Simulation summary

According to DFT (PBEsol), an isolated sheet of CoBrCl has a lowest zone-center optical phonon frequency (negative if imaginary) of -82.22 cm⁻¹.